crystal & case & functional & remark & result \\
\hline
gas-phase reaction Al(N(CH3)2)2(Me-amd) → Al(CH3NC(CH2)NCH3)(N(CH3)2) + HN(CH3)2 & Me-amd: N,N'-dimethylacetamidinate & ωB97M-V//PBE0-D3(BJ) & not checked against measurements & reaction enthalpy at 298 K 222.9 kJ mol⁻¹ \\
gas-phase reaction BH2(NiPr2) → BH2(NHiPr) + propene & - & ωB97M(2)//PBE0-D3(BJ) & not checked against measurements & reaction enthalpy at 298 K 70.6 kJ mol⁻¹ \\
the gas-phase reaction RuOF → RuO + F & - & ωB97M-V//PBE0-D3(BJ) & not checked against measurements; a ground state's spin is unsure; spin-orbit coupling is treated only roughly & reaction enthalpy at 298 K 468.7 kJ mol⁻¹ \\
the gas-phase reaction ZnCl(StBu) → ZnCl(SH) + Me2C=CH2 & - & ωB97M(2)//PBE0-D3(BJ) & not checked against measurements & reaction enthalpy at 298 K 74.4 kJ mol⁻¹ \\
the gas-phase reaction Mo(C6H6)(CO)3 → Mo(CO)3 + C6H6 & - & ωB97M(2)//PBE0-D3(BJ) & not checked against measurements & reaction enthalpy at 298 K 292.8 kJ mol⁻¹ \\
gas-phase reaction Al(CH3CH(CH3)O)I2 → Al(CH3CH(CH3)O)I + I & - & ωB97M(2)//PBE0-D3(BJ) & not checked against measurements & reaction enthalpy at 298 K 335.2 kJ mol⁻¹ \\
gas-phase reaction WCl5 + HOSiH2OSiH2OH → W(OSiH2OSiH2OH)Cl4 + HCl & second reactant: a molecular model of a pair of neighbouring silanols; surface modeled: silica & PBE0-D3(BJ)//ωB97X-D3(BJ) & not checked against measurements; the new group bends back onto the metal, which a surface may not allow; strong spin-orbit coupling is left out & enthalpy of reaction at 298 K -75.8 kJ mol⁻¹ \\
the gas-phase reaction cyclo[C(CHCH3)CHCHCHCH] → cyclo[C(CCH2)CHCHCHCH] + H2 & - & optB88-vdW//PBE0-D3(BJ) & not checked against measurements & reaction enthalpy at 298 K 151.4 kJ mol⁻¹ \\